Relaxed structures from a DFT study of a CuInP2S6-type monolayer of CuAlP2Se6

They can include metastable forms, forms that only their symmetry keeps from distorting, and reference structures, such as a clean host or a free molecule. Many lattices were held, and may come from another functional.

A free-standing sheet (1 Al, 1 Cu, 2 P and 6 Se atoms), relaxed in r2SCAN+rVV10 with the lattice free:
10
Lattice="5.4502 -3.1467 0 5.4502 3.1467 0 0 0 18" pbc="T T F"
Se 5.539 -1.025 7.317
Se 9.019 -0.983 7.317
Se 7.243 2.009 7.317
P 0 0 7.855
Al 7.267 0 8.832
P 0 0 10.061
Cu 3.633 0 10.176
Se 7.174 -1.896 10.692
Se 8.956 0.868 10.692
Se 5.671 1.029 10.692

A free-standing sheet (1 Al, 1 Cu, 2 P and 6 Se atoms), relaxed in r2SCAN+rVV10:
10
Lattice="5.4502 -3.1467 0 5.4502 3.1467 0 0 0 18" pbc="T T F"
Se 5.526 -1.003 7.369
Se 9.006 -1.006 7.369
Se 7.269 2.009 7.369
P 0 0 7.899
Cu 3.633 0 9
Al 7.267 0 9
P 0 0 10.101
Se 7.269 -2.009 10.631
Se 5.526 1.003 10.631
Se 9.006 1.006 10.631

A free-standing sheet (1 Al, 1 Cu, 2 P and 6 Se atoms), relaxed in r2SCAN+rVV10:
10
Lattice="5.4502 -3.1467 0 5.4502 3.1467 0 0 0 18" pbc="T T F"
Se 5.539 -1.025 7.317
Se 9.018 -0.983 7.316
Se 7.242 2.009 7.316
P 0 0 7.855
Al 7.267 0 8.832
P 0 0 10.061
Cu 3.634 0 10.171
Se 7.175 -1.897 10.691
Se 8.956 0.868 10.692
Se 5.671 1.029 10.692

A free-standing sheet (1 Al, 1 Cu, 2 P and 6 Se atoms), relaxed in r2SCAN+rVV10 with the lattice free:
10
Lattice="5.3866 -3.1099 0 5.3866 3.1099 0 0 0 18" pbc="T T F"
Se 5.458 -0.977 7.358
Se 8.89 -1.004 7.358
Se 7.198 1.981 7.358
P 0 0 7.898
Cu 3.591 0 9
Al 7.182 0 9
P 0 0 10.102
Se 7.198 -1.981 10.642
Se 5.458 0.977 10.642
Se 8.89 1.004 10.642

A free-standing sheet (1 Al, 1 Cu, 2 P and 6 Se atoms), relaxed in r2SCAN+rVV10:
10
Lattice="5.4502 -3.1467 0 5.4502 3.1467 0 0 0 18" pbc="T T F"
Se 5.518 -1.025 7.343
Se 8.976 -1.037 7.393
Se 7.224 1.982 7.354
P 5.427 3.124 7.899
Cu 3.867 0 9
Al 7.245 0 9
P 5.427 -3.124 10.101
Se 7.224 -1.982 10.646
Se 8.976 1.037 10.607
Se 5.518 1.025 10.657

A free-standing sheet (1 Al, 1 Cu, 2 P and 6 Se atoms), relaxed in r2SCAN+rVV10:
10
Lattice="5.4502 -3.1467 0 5.4502 3.1467 0 0 0 18" pbc="T T F"
Se 5.575 -1.02 7.35
Se 9.034 -1.018 7.38
Se 7.294 1.989 7.359
P 0.026 0.001 7.899
Cu 3.363 0 9
Al 7.28 0 9
P 0.026 -0.001 10.101
Se 7.294 -1.989 10.641
Se 9.034 1.018 10.62
Se 5.575 1.02 10.65

A free-standing sheet (1 Al, 1 Cu, 2 P and 6 Se atoms), relaxed in r2SCAN+rVV10 while held at one point of the path of reversal:
10
Lattice="5.4502 -3.1467 0 5.4502 3.1467 0 0 0 18" pbc="T T F"
Se 5.574 -1.02 7.365
Se 9.034 -1.017 7.395
Se 7.294 1.99 7.374
P 0.026 0.001 7.914
Cu 3.364 -0.002 9.015
Al 7.279 0 9.014
P 0.027 0 10.117
Se 9.034 1.016 10.637
Se 7.294 -1.989 10.656
Se 5.576 1.021 10.666

A free-standing sheet (2 Al, 2 Cu, 4 P and 12 Se atoms), relaxed in r2SCAN+rVV10:
20
Lattice="5.4502 -3.1467 0 10.9004 6.2933 0 0 0 18" pbc="T T F"
Se 5.539 -1.025 7.312
Se 9.019 -0.983 7.312
Se 7.243 2.009 7.312
Se 10.989 2.121 7.312
Se 14.469 2.163 7.312
Se 12.693 5.156 7.312
P 0 0 7.851
P 5.45 3.147 7.851
Al 7.267 0 8.827
Al 12.717 3.147 8.827
P 0 0 10.057
P 5.45 3.147 10.057
Cu 3.633 0 10.172
Cu 9.084 3.147 10.172
Se 7.174 -1.896 10.688
Se 8.956 0.868 10.688
Se 5.671 1.029 10.688
Se 12.624 1.25 10.688
Se 14.406 4.014 10.688
Se 11.121 4.176 10.688

A free-standing sheet (1 Al, 1 Cu, 2 P and 6 Se atoms), relaxed in r2SCAN with the lattice free:
10
Lattice="5.4743 -3.1606 0 5.4743 3.1606 0 0 0 18" pbc="T T F"
Se 5.586 -1.041 7.341
Se 9.057 -0.963 7.341
Se 7.254 2.004 7.341
P 0 0 7.886
Al 7.299 0 8.86
P 0 0 10.094
Cu 3.65 0 10.272
Se 7.2 -1.907 10.728
Se 9.001 0.867 10.728
Se 5.697 1.04 10.728

A free-standing sheet (1 Al, 1 Cu, 2 P and 6 Se atoms), relaxed in r2SCAN:
10
Lattice="5.4743 -3.1606 0 5.4743 3.1606 0 0 0 18" pbc="T T F"
Se 5.556 -1.015 7.369
Se 9.05 -1.002 7.369
Se 7.292 2.017 7.369
P 0 0 7.899
Cu 3.65 0 9
Al 7.299 0 9
P 0 0 10.101
Se 7.292 -2.017 10.631
Se 5.556 1.015 10.631
Se 9.05 1.002 10.631

A free-standing sheet (1 Al, 1 Cu, 2 P and 6 Se atoms), relaxed in r2SCAN:
10
Lattice="5.4743 -3.1606 0 5.4743 3.1606 0 0 0 18" pbc="T T F"
Se 5.585 -1.041 7.31
Se 9.058 -0.963 7.309
Se 7.254 2.005 7.309
P 0 0 7.854
Al 7.299 0 8.828
P 0 0 10.063
Cu 3.65 0 10.248
Se 7.199 -1.907 10.696
Se 9.001 0.866 10.697
Se 5.699 1.04 10.696

A free-standing sheet (1 Al, 1 Cu, 2 P and 6 Se atoms), relaxed in r2SCAN with the lattice free:
10
Lattice="5.4078 -3.1222 0 5.4078 3.1222 0 0 0 18" pbc="T T F"
Se 5.484 -0.988 7.359
Se 8.929 -1.001 7.359
Se 7.218 1.989 7.359
P 0 0 7.898
Cu 3.605 0 9
Al 7.21 0 9
P 0 0 10.102
Se 7.218 -1.989 10.641
Se 5.484 0.988 10.641
Se 8.929 1.001 10.641

A free-standing sheet (1 Al, 1 Cu, 2 P and 6 Se atoms), relaxed in r2SCAN:
10
Lattice="5.4743 -3.1606 0 5.4743 3.1606 0 0 0 18" pbc="T T F"
Se 5.555 -1.09 7.29
Se 7.185 1.929 7.315
Se 8.994 -1.101 7.45
P 5.428 3.099 7.897
Cu 4.119 0 9
Al 7.249 0 9
P 5.428 -3.099 10.103
Se 8.994 1.101 10.55
Se 7.185 -1.929 10.685
Se 5.555 1.09 10.71

A free-standing sheet (1 Al, 1 Cu, 2 P and 6 Se atoms), relaxed in r2SCAN:
10
Lattice="5.4743 -3.1606 0 5.4743 3.1606 0 0 0 18" pbc="T T F"
Se 5.621 -1.041 7.34
Se 9.083 -1.017 7.383
Se 7.321 1.991 7.358
P 0.031 -0.002 7.898
Cu 3.318 0 9
Al 7.314 0 9
P 0.031 0.002 10.102
Se 7.321 -1.991 10.642
Se 9.083 1.017 10.617
Se 5.621 1.041 10.66

A free-standing sheet (1 Al, 1 Cu, 2 P and 6 Se atoms), relaxed in r2SCAN while held at one point of the path of reversal:
10
Lattice="5.4743 -3.1606 0 5.4743 3.1606 0 0 0 18" pbc="T T F"
Se 5.615 -1.035 7.362
Se 9.081 -1.012 7.396
Se 7.317 1.993 7.37
P 0.029 0.001 7.913
Cu 3.328 -0.015 9.016
Al 7.313 0.002 9.016
P 0.032 0.001 10.117
Se 9.084 1.016 10.634
Se 7.324 -1.993 10.655
Se 5.621 1.04 10.675

A free-standing sheet (2 Al, 2 Cu, 4 P and 12 Se atoms), relaxed in r2SCAN:
20
Lattice="5.4743 -3.1606 0 10.9487 6.3212 0 0 0 18" pbc="T T F"
Se 5.703 -1.003 7.231
Se 14.487 2.246 7.232
Se 12.648 5.073 7.191
Se 9.03 -0.859 7.343
Se 7.267 1.966 7.414
Se 11.075 2.088 7.392
Cu 3.627 -0.007 7.631
P 16.371 3.17 7.815
P 5.529 3.152 7.976
Al 12.817 3.128 8.94
Al 7.249 0.022 9.06
P 5.439 -3.118 10.024
P 5.509 3.12 10.185
Cu 9.129 3.137 10.369
Se 7.219 -2.007 10.608
Se 14.493 4.116 10.586
Se 11.164 4.23 10.657
Se 9.018 0.848 10.809
Se 5.65 1.026 10.768
Se 12.703 1.277 10.769

A free-standing sheet (2 Al, 2 Cu, 4 P and 12 Se atoms), relaxed in r2SCAN:
20
Lattice="5.4743 -3.1606 0 10.9487 6.3212 0 0 0 18" pbc="T T F"
Se 5.585 -1.041 7.306
Se 9.058 -0.964 7.306
Se 7.254 2.005 7.306
Se 11.06 2.119 7.306
Se 14.532 2.197 7.306
Se 12.729 5.166 7.306
P 0 0 7.85
P 5.474 3.161 7.85
Al 7.299 0 8.824
Al 12.773 3.161 8.824
P 0 0 10.059
P 5.474 3.161 10.059
Cu 3.649 0 10.245
Cu 9.124 3.161 10.245
Se 7.198 -1.907 10.693
Se 9.001 0.866 10.693
Se 5.698 1.041 10.693
Se 12.673 1.254 10.693
Se 14.475 4.026 10.693
Se 11.173 4.201 10.693

A free-standing sheet (1 Al, 1 Cu, 2 P and 6 Se atoms), relaxed in PBEsol with the lattice free:
10
Lattice="5.4155 -3.1266 0 5.4155 3.1266 0 0 0 18" pbc="T T F"
Se 5.489 -0.992 7.364
Se 8.945 -1.004 7.364
Se 7.228 1.995 7.364
P 0 0 7.894
Al 7.221 0 8.891
P 0 0 10.105
Cu 3.61 0 10.13
Se 7.149 -1.868 10.736
Se 8.874 0.872 10.736
Se 5.638 0.996 10.736

A free-standing sheet (1 Al, 1 Cu, 2 P and 6 Se atoms), relaxed in PBEsol:
10
Lattice="5.4155 -3.1266 0 5.4155 3.1266 0 0 0 18" pbc="T T F"
Se 5.476 -0.966 7.376
Se 8.93 -1.028 7.376
Se 7.256 1.994 7.376
P 0 0 7.897
Cu 3.61 0 9
Al 7.221 0 9
P 0 0 10.103
Se 7.256 -1.994 10.624
Se 5.476 0.966 10.624
Se 8.93 1.028 10.624

A free-standing sheet (1 Al, 1 Cu, 2 P and 6 Se atoms), relaxed in PBEsol:
10
Lattice="5.4155 -3.1266 0 5.4155 3.1266 0 0 0 18" pbc="T T F"
Se 5.486 -0.99 7.32
Se 8.944 -1.002 7.316
Se 7.226 1.996 7.316
P 5.414 -3.126 7.847
Al 7.22 0 8.844
P 0.001 0 10.058
Cu 3.613 -0.002 10.087
Se 7.151 -1.869 10.687
Se 8.875 0.87 10.69
Se 5.64 0.996 10.69

A free-standing sheet (1 Al, 1 Cu, 2 P and 6 Se atoms), relaxed in PBEsol with the lattice free:
10
Lattice="5.3518 -3.0899 0 5.3518 3.0899 0 0 0 18" pbc="T T F"
Se 8.814 -1.024 7.362
Se 5.41 -0.941 7.362
Se 7.184 1.965 7.362
P 0 0 7.896
Cu 3.568 0 9
Al 7.136 0 9
P 0 0 10.104
Se 7.184 -1.965 10.638
Se 5.41 0.941 10.638
Se 8.814 1.024 10.638

A free-standing sheet (1 Al, 1 Cu, 2 P and 6 Se atoms), relaxed in PBEsol:
10
Lattice="5.4155 -3.1266 0 5.4155 3.1266 0 0 0 18" pbc="T T F"
Se 5.494 -1.053 7.282
Se 7.145 1.897 7.313
Se 3.459 1.986 7.469
P 5.37 3.058 7.895
Cu 4.059 0 9
Al 7.157 0 9
P 5.37 -3.058 10.105
Se 3.459 -1.986 10.531
Se 7.145 -1.897 10.687
Se 5.494 1.053 10.718

A free-standing sheet (1 Al, 1 Cu, 2 P and 6 Se atoms), relaxed in PBEsol:
10
Lattice="5.4155 -3.1266 0 5.4155 3.1266 0 0 0 18" pbc="T T F"
Se 5.509 -0.977 7.366
Se 8.951 -1.036 7.385
Se 7.273 1.981 7.365
P 0.021 0.002 7.897
Cu 3.416 0 9
Al 7.231 0 9
P 0.021 -0.002 10.103
Se 7.273 -1.981 10.635
Se 5.509 0.977 10.634
Se 8.951 1.036 10.615

A free-standing sheet (1 Al, 1 Cu, 2 P and 6 Se atoms), relaxed in PBEsol while held at one point of the path of reversal:
10
Lattice="5.4155 -3.1266 0 5.4155 3.1266 0 0 0 18" pbc="T T F"
Se 5.474 -0.964 7.374
Se 8.927 -1.027 7.377
Se 7.252 1.997 7.376
P 10.827 0.001 7.897
Cu 3.642 -0.022 9
Al 7.218 0.001 9
P 5.413 -3.122 10.103
Se 7.251 -1.992 10.625
Se 5.472 0.97 10.625
Se 8.925 1.031 10.624

A free-standing sheet (1 Al, 1 Cu, 2 P and 6 Se atoms), relaxed in PBEsol while held at one point of the path of reversal:
10
Lattice="5.4155 -3.1266 0 5.4155 3.1266 0 0 0 18" pbc="T T F"
Se 5.499 -0.971 7.381
Se 8.948 -1.033 7.393
Se 7.268 1.984 7.372
P 0.016 0.004 7.906
Cu 3.441 -0.015 9.009
Al 7.23 0.002 9.009
P 0.02 -0.001 10.113
Se 7.275 -1.983 10.64
Se 5.508 0.978 10.644
Se 8.95 1.035 10.627

A free-standing sheet (1 Al, 1 Cu, 2 P and 6 Se atoms), relaxed in PBEsol while held at one point of the path of reversal:
10
Lattice="5.4155 -3.1266 0 5.4155 3.1266 0 0 0 18" pbc="T T F"
Se 5.499 -1.062 7.288
Se 7.135 1.886 7.319
Se 3.456 1.974 7.496
P 5.368 3.052 7.911
Cu 4.095 -0.006 9.016
Al 7.153 0 9.015
P 5.367 -3.05 10.12
Se 3.454 -1.972 10.535
Se 7.133 -1.884 10.714
Se 5.496 1.064 10.742

A free-standing sheet (2 Al, 2 Cu, 4 P and 12 Se atoms), relaxed in PBEsol:
20
Lattice="5.4155 -3.1266 0 10.8309 6.2532 0 0 0 18" pbc="T T F"
Se 5.661 -0.958 7.221
Se 14.299 2.204 7.219
Se 12.531 4.985 7.169
Se 8.911 -0.862 7.343
Se 7.235 1.955 7.434
Se 10.923 2.099 7.403
Cu 3.587 -0.022 7.692
P 16.198 3.135 7.797
P 5.468 3.119 7.99
Al 12.672 3.101 8.936
Al 7.181 0.018 9.064
P 5.383 -3.085 10.01
P 5.448 3.089 10.203
Cu 9.018 3.095 10.308
Se 7.187 -1.997 10.597
Se 14.322 4.116 10.566
Se 11.045 4.159 10.657
Se 8.883 0.838 10.831
Se 5.59 0.979 10.781
Se 12.586 1.297 10.779

A free-standing sheet (2 Al, 2 Cu, 4 P and 12 Se atoms), relaxed in PBEsol:
20
Lattice="5.4155 -3.1266 0 10.8309 6.2532 0 0 0 18" pbc="T T F"
Se 5.489 -0.992 7.314
Se 8.945 -1.004 7.314
Se 7.228 1.995 7.314
Se 10.905 2.135 7.314
Se 14.36 2.123 7.314
Se 12.643 5.122 7.314
P 0 0 7.844
P 5.415 3.127 7.844
Al 7.221 0 8.841
Al 12.636 3.127 8.841
P 0 0 10.055
Cu 3.61 0 10.08
P 5.415 3.127 10.055
Cu 9.026 3.127 10.08
Se 7.149 -1.868 10.686
Se 8.874 0.872 10.686
Se 5.638 0.996 10.686
Se 12.565 1.258 10.686
Se 14.29 3.999 10.686
Se 11.054 4.123 10.686

A free-standing sheet (1 Al, 1 Cu, 2 P and 6 Se atoms), relaxed in LDA with the lattice free:
10
Lattice="5.3645 -3.0972 0 5.3645 3.0972 0 0 0 18" pbc="T T F"
Se 5.399 -0.967 7.386
Se 8.867 -1.035 7.386
Se 7.192 2.002 7.386
P 0 0 7.901
Al 7.153 0 8.882
P 0 0 10.101
Cu 3.576 0 10.115
Se 7.091 -1.844 10.721
Se 8.78 0.868 10.721
Se 5.587 0.975 10.721

A free-standing sheet (1 Al, 1 Cu, 2 P and 6 Se atoms), relaxed in LDA:
10
Lattice="5.3645 -3.0972 0 5.3645 3.0972 0 0 0 18" pbc="T T F"
Se 5.396 -0.966 7.338
Se 8.866 -1.034 7.334
Se 7.19 2.002 7.334
P 5.363 -3.097 7.851
Al 7.152 0 8.831
P 0.001 0 10.051
Cu 3.579 -0.001 10.069
Se 7.092 -1.844 10.669
Se 8.781 0.867 10.672
Se 5.589 0.976 10.672

A free-standing sheet (1 Al, 1 Cu, 2 P and 6 Se atoms), relaxed in LDA with the lattice free:
10
Lattice="5.3069 -3.064 0 5.3069 3.064 0 0 0 18" pbc="T T F"
Se 8.735 -1.031 7.376
Se 5.353 -0.921 7.376
Se 7.139 1.953 7.376
P 0 0 7.9
Cu 3.538 0 9
Al 7.076 0 9
P 0 0 10.1
Se 7.139 -1.953 10.624
Se 5.353 0.921 10.624
Se 8.735 1.031 10.624

A free-standing sheet (1 Al, 1 Cu, 2 P and 6 Se atoms), relaxed in LDA:
10
Lattice="5.3645 -3.0972 0 5.3645 3.0972 0 0 0 18" pbc="T T F"
Se 8.84 -1.036 7.39
Se 5.412 -0.944 7.389
Se 7.205 1.979 7.389
P 0 0 7.901
Cu 3.576 0 9
Al 7.153 0 9
P 0 0 10.099
Se 7.205 -1.979 10.611
Se 5.412 0.944 10.611
Se 8.84 1.036 10.61

A free-standing sheet (1 Al, 1 Cu, 2 P and 6 Se atoms), relaxed in LDA while held at one point of the path of reversal:
10
Lattice="5.3645 -3.0972 0 5.3645 3.0972 0 0 0 18" pbc="T T F"
Se 8.84 -1.035 7.39
Se 5.411 -0.944 7.389
Se 7.204 1.979 7.389
P 5.364 -3.097 7.901
Cu 3.576 -0.004 9
Al 7.153 0.001 9
P 0.001 0.001 10.099
Se 7.207 -1.98 10.609
Se 5.412 0.945 10.611
Se 8.841 1.037 10.611

A free-standing sheet (2 Al, 2 Cu, 4 P and 12 Se atoms), relaxed in LDA:
20
Lattice="5.3645 -3.0972 0 10.7289 6.1943 0 0 0 18" pbc="T T F"
Se 5.608 -0.944 7.226
Se 14.159 2.153 7.242
Se 12.421 4.93 7.175
Se 8.822 -0.857 7.346
Se 10.792 2.1 7.429
Se 7.191 1.956 7.455
Cu 3.554 -0.023 7.689
P 16.045 3.099 7.802
P 5.415 3.096 7.996
Al 12.551 3.073 8.939
Al 7.115 0.018 9.061
P 5.338 -3.054 10.004
P 5.391 3.057 10.198
Cu 8.932 3.067 10.311
Se 14.191 4.108 10.545
Se 7.151 -1.993 10.571
Se 10.94 4.114 10.654
Se 8.787 0.833 10.825
Se 5.514 0.95 10.758
Se 12.472 1.288 10.774

A free-standing sheet (2 Al, 2 Cu, 4 P and 12 Se atoms), relaxed in LDA:
20
Lattice="5.3645 -3.0972 0 10.7289 6.1943 0 0 0 18" pbc="T T F"
Se 5.399 -0.967 7.332
Se 8.867 -1.035 7.332
Se 7.192 2.002 7.332
Se 10.764 2.13 7.332
Se 14.231 2.062 7.332
Se 12.556 5.099 7.332
P 0 0 7.847
P 5.364 3.097 7.847
Al 7.153 0 8.829
Al 12.517 3.097 8.829
P 0 0 10.048
P 5.364 3.097 10.048
Cu 3.576 0 10.062
Cu 8.941 3.097 10.062
Se 7.091 -1.844 10.668
Se 8.78 0.868 10.668
Se 5.587 0.975 10.668
Se 12.455 1.253 10.668
Se 14.145 3.966 10.668
Se 10.951 4.073 10.668

A free-standing sheet (2 Al, 2 Cu, 4 P and 12 Se atoms), loosely relaxed in r2SCAN+rVV10:
20
Lattice="5.4502 -3.1467 0 10.9004 6.2933 0 0 0 18" pbc="T T F"
Se 14.311 2.336 7.149
Se 12.489 5.075 7.109
Se 5.703 -0.948 7.264
Se 10.961 1.956 7.29
Se 3.638 1.943 7.604
Se 7.447 2.037 7.649
P 5.386 -3.087 7.723
P 5.504 3.061 8.066
Al 12.556 3.232 8.844
Cu 8.699 3.793 8.945
Cu 4.323 0.034 9.054
Al 7.356 -0.06 9.156
P 16.184 3.188 9.934
P 10.919 0.012 10.277
Se 3.425 -1.935 10.352
Se 10.699 4.16 10.396
Se 7.048 -2.08 10.71
Se 12.612 1.356 10.737
Se 8.985 0.804 10.891
Se 5.702 1.012 10.851
